[r2SCAN ΔSCF on r2SCAN+rVV10 geometries] pristine RuAl (110) facet, surface Al atom (bonded to 6 Ru and 4 Al, and to Ga of the adsorbate; 0.1 Å below the adsorbate-free surface's top heavy atom) beside intact adsorbed GaEt3, surface coverage 1.00 nm⁻² (remark: its lab check passed, but had no case like this; partly dissociated, with a bond stretched by over 18%; at best metastable, as a reacted form is lower): Al 2p3/2 chemical shift referenced to the substrate's own Al 2p3/2 line = 0.16 eV, Al 2p3/2 core-level shift excluding final-state screening, relative to the same line of the substrate = 0.32 eV, Al 2p3/2 core-level shift from the substrate line (final-state part only) = -0.16 eV
[optB88-vdW//rev-vdW-DF2] Ir(CH₃C(O)CC(CH₃)O)(C₂H₄)₂* → Ir(C₂H₄)₂* + CH₃C(O)CC(CH₃)O* on Ir(211) (remark: the same calculation in rev-vdW-DF2 missed its lab check): ETS − EIS, with the adsorbed reactant as initial state = 0.24 eV
[RPBE//rev-vdW-DF2] the reaction B2* → 2 B* on Al-terminated Al3Ti(110) (remark: the saddle has no imaginary mode on a rigid slab; a lower path, on which other bonds change too, may exist): ETS − EIS, with the adsorbed reactant as initial state = 2.28 eV
[B2GP-PLYP-D3(BJ)//ωB97X-D3(BJ)] the gas-phase dissociative ionization e⁻ + W(OMe) → W + OCH3⁺ (rearranged) + 2 e⁻ (remark: not checked against measurements; includes a large, rough spin-orbit shift; a ground state's spin is unsure): reaction threshold energy from thermochemistry at 0 K = 11.41 eV
[DFT (r2SCAN)] amorphous phase of In-Ga-Zn-O with 2:1:1 cation stoichiometry, O atom (bonded to 3 In and 1 Zn; to 3 In without the defect; 3.72 Å from the defect) at an O vacancy holding one H (charge +1; as H on metal; the missing O was bonded to 1 In, 1 Ga and 2 Zn; nearest metals In at 1.9 Å, Zn at 2.0 Å, Zn at 2.1 Å, Ga at 2.2 Å and Ga at 3.6 Å) (remark: not checked against measurements; a learned potential made the glass; without the cell's charged background, about 0.2 eV higher per unit of positive charge; with the core hole its sign may differ): O 1s binding energy shift in the initial-state approximation, relative to the O mean in the pristine film = -0.21 eV, ΔEB(O 1s, initial state) with respect to the same site in the defect-free cell = 0.12 eV
[scalar-relativistic r2SCAN] single gas-phase pair of neutral Xe and Tl atoms, lowest electronic state found, positive when Tl carries the partial positive charge: electric dipole moment μ(r = 0.9 Å) = -1.21 D, electric dipole moment μ(r = 1 Å) = -1.42 D, electric dipole moment μ(r = 1.1 Å) = -2.84 D, electric dipole moment μ(r = 1.2 Å) = -3.44 D, electric dipole moment μ(r = 1.3 Å) = -3.73 D, electric dipole moment μ(r = 1.4 Å) = -3.92 D
[harmonic transition-state theory on r2SCAN+rVV10//rev-vdW-DF2] reaction SiCl₂SiCl₃* → SiCl₃* + SiCl₂* on Si-terminated IrSi(011) (axes b < a < c) (remark: the same calculation in rev-vdW-DF2 missed its lab check on barriers; the barrier may be too low, as DFT didn't follow the whole path): log₁₀ of the forward rate constant kf (s⁻¹) at 200 °C = 7.0, log₁₀ of the forward rate constant kf (s⁻¹) at 300 °C = 8.1, log₁₀ of the forward rate constant kf (s⁻¹) at 400 °C = 8.8, log10 of the reverse rate constant in s⁻¹ at 300 °C, per site at unit coverages = -5.3
[r2SCAN+rVV10] NiAl(110) with 6.5 chlorine atoms per square nanometre on the terrace, etch step *NiCl + *Cl → NiCl2(g) (the Ni is an adatom, and takes Cl from the terrace), 0.92 nm² slab cell (remark: not checked against measurements; the open-shell product is less sure): highest overall barrier between any state and a later state, with the desorption step counted = 2.73 eV
[DFT (r2SCAN)] stack of HfO2 on GaN(0001), interface 1: HfO₂/GaN(0001), Ga-face GaN (remark: one small model of the interface; the same calculation in HSE06 missed its lab check): valence band edge of GaN relative to that of amorphous HfO₂ = 0.83 eV, conduction band offset, EC(a-HfO₂) − EC(GaN) = 1.25 eV
[r2SCAN+rVV10//rev-vdW-DF2] reaction HCl* + O* → OH* + Cl* on Ni/Si-terminated NiSi(111) precovered with 10.4 O per nm², slab cell with a surface area of 1.16 nm² (remark: the same calculation in rev-vdW-DF2 missed its lab check on clean surfaces' barriers; the surface itself rearranges; the layer rearranges into a lower form than its reference; the layer has a lower arrangement that the search missed; the layer rearranges into a higher form than its reference, and a lower one may exist; the search may have missed a lower arrangement of the layer; may include a further rebuilding of the surface; the top lies below the separated reactants or products): activation energy relative to the separately adsorbed reactants = -0.22 eV
[RPBE//rev-vdW-DF2] loss of one Br atom from adsorbed MoBr₄ to the Mo(110) surface, leaving MoBr₃* and Br*, at a nitrogen precoverage of 8.0 atoms per nm², slab cell with a surface area of 1.12 nm² (remark: this method puts whole depositions too far uphill; the layer rearranges into a higher form than its reference, and a lower one may exist; an adsorbed state may be short-lived; it may split as it lands): reaction energy with each species adsorbed separately = -0.34 eV
[LAK with a full core hole on r2SCAN geometries] amorphous phase of In-Ga-Zn-O with 1:3:6 cation stoichiometry, O atom (neighbours Ga at 1.82 Å (which has 4 O), In at 2.03 Å (5 O), Zn at 2.16 Å (5 O)), pristine, quenched model 1, 1 eV broadening, energies calibrated against the measured ZnO peak (remark: such values missed their lab check; a learned potential made the glass): oxygen K-edge photoabsorption onset (defined by σ reaching 0.25 Mb) = 531.28 eV, centroid energy of the O K-edge absorption spectrum between 528 and 548 eV = 538.44 eV, energy of the 1st of 3 peaks in the oxygen K-edge X-ray absorption spectrum = 535.2 eV, absorption peak position E_peak at the O K edge (peak 2 of 3) = 539.7 eV, E_peak (O K-edge absorption, peak 3 of 3) = 546.3 eV
[HSE06 ΔSCF] SiO2 on Si(001) under 1.5% biaxial tension, O atom (bonded to 2 Si at 1.61 to 1.62 Å with an angle of 156°; 3.7 Å from the defect's centre; 2.1 Å into the amorphous SiO2 from the interface) at a Si dangling bond (backed by three Si) (charge 0; spin moment 1 μB; 0.9 Å into the Si from the interface) in a stack (remark: atoms' shifts narrowly missed their lab check; one small model of the interface; the mean of any spin-split line): O 1s binding energy shift with respect to the same atom without the defect = 0.03 eV
[DFT (r2SCAN)] non-crystalline In-Zn oxide of metal composition In:Zn = 1:1, Zn atom (bonded to 4 O at 1.93 to 2.06 Å), pristine, quenched model 4 (remark: such values missed their lab check; a learned potential made the glass): nuclear quadrupole coupling constant C_Q of ⁶⁷Zn = 25.4 MHz, electric-field-gradient (EFG) asymmetry η = 0.42
[r2SCAN + transition-state theory with r2SCAN vibrations] hafnium disilicide [Cmcm, orthorhombic], substitutional Hf on the Si sublattice paired with a single Si vacancy (remark: this method missed its lab check on diffusion in compounds): log10 of the defect diffusion coefficient along the c axis in cm²/s at 300 °C = -13.5
[transition-state theory on r2SCAN+rVV10] a-Al₂O₃ with an OH site density of 7.2 sites/nm², Mo(CO)6 adsorbed on a full inhibitor layer of aniline (bound by aniline + OH* → C6H6N* + H2O; 4.5 per nm²), less one molecule per cell,, in-plane cell area 1.11 nm² (remark: not checked against measurements; one patch of a glass that a learned potential made; the slab has a lower form; with estimated vibrations): Arrhenius desorption activation energy of the intact molecule at 250 °C = 0.36 eV, log10(A_des / s⁻¹) for molecular desorption at 250 °C = 16.4, log10[k_des,mol (s⁻¹)] at 150 °C = 12.1, log10[k_des,mol (s⁻¹)] at 250 °C = 12.9
[ωB97M-V/SMD//B3LYP-D4 with 12 explicit outer waters plus a DLPNO-CCSD(T) correction found without them] [Ti(OH)₄(H₂O)₂](aq) ⇌ [TiO(OH)₃]⁻(aq) + 2 H₂O + H⁺(aq) (remark: the same calculation in ωB97M-V/SMD missed its lab check; the method's mean absolute error on like measurements is 1.9 log units): pKa value at 25 °C = 0.7
[DFT (r2SCAN)] alpha-germanium, arsenic on a lattice site, at the experimental lattice parameters, charge state +1: average Bader charge of 4 Ge atoms 2.5 Å from the defect center = 0.11 e, average Bader charge of 12 Ge atoms 4.0 Å from the defect center = 0.00 e
[r2SCAN on r2SCAN+rVV10 geometries] bare Si(100) in the p(2×2) buckled-dimer reconstruction, F atom (bonded to Si of the surface; one of 3 alike) of reacted SF4 (split into FS (on Si) and 3 × F (on Si)), surface coverage 0.85 nm⁻² (remark: other products may be lower): atoms-in-molecules (AIM) charge on F in the ground state = -0.85 e, atoms-in-molecules (AIM) charge on F with the core vacancy present and its charge counted = -0.05 e, adsorbate's uptake of Bader electrons in response to core ionisation (overstates the charge transfer) = 0.14, spread of initial-state F 1s binding-energy shifts over like sites (maximum minus minimum) = 0.41 eV
[rev-vdW-DF2] reaction Ti(N(CH3)2)2* + H* → Ti(N(CH3)2)* + HN(CH3)2* on Si-terminated C54-TiSi2(111) (remark: the saddle is only one stage's, and another may be higher; DFT didn't follow the whole path): breaking Ti-N bond distance at the TS = 2.04 Å, N-H bond length in the transition state (forming bond) = 1.50 Å, modulus of the imaginary harmonic frequency of the transition structure on a rigid slab = 1173 cm⁻¹, q_ads(TS), net Bader charge = 0.16 e, ZPE difference between transition state and initial state = -0.07 eV
[HISS] F_O in amorphous In-Ga-Zn-O (In:Ga:Zn = 2:1:3), O position, pre-defect bond distances (Å): 1.86 (Ga), 1.99 (Zn), 2.07 (Zn), 2.24 (In), EC − EF = 0, ref. ½F₂ and ½O₂ (remark: a learned potential made the glass; not checked against measurements; one site in one model): charged-state formation energy (q = +1) = 0.19 eV, charged-state formation energy (q = -1) = 0.77 eV
[rev-vdW-DF2//r2SCAN+rVV10] LaF₃ (0001) surface, reaction La(C2H5)3* → La vacancy + La(C2H5)3(g) at a top La atom (originally bonded to 9 F), 1.33 nm² slab cell (remark: not checked against measurements): E_des of the etch product = 3.34 eV
[scalar-relativistic r2SCAN] single gas-phase pair of neutral Mo and Ba atoms, lowest electronic state found, positive when Ba carries the partial positive charge: electric dipole moment μ(r = 0.8 Å) = 3.03 D, electric dipole moment μ(r = 0.9 Å) = 4.20 D, electric dipole moment μ(r = 1 Å) = 3.88 D, electric dipole moment μ(r = 1.1 Å) = 2.52 D, electric dipole moment μ(r = 1.2 Å) = 1.14 D, electric dipole moment μ(r = 1.3 Å) = 0.56 D
[DFT (r2SCAN)] AuAl2 [Fm-3m], off-center O on Al's site (remark: a host atom left its site as it relaxed): point-defect relaxation volume from a 192-site supercell calculation = 5.9 Å3, shortest defect–Al distance = 1.78 Å, distance of the O defect atom from the centre of its site = 1.47 Å, Bader charge on the O point-defect atom = -1.56 e